First-principles data

1. NpPdNi2O8 in Cmmm, #65, 237Np Mössbauer spectroscopy: r2SCAN isomer shift against NpAl2 (Np) -62 mm/s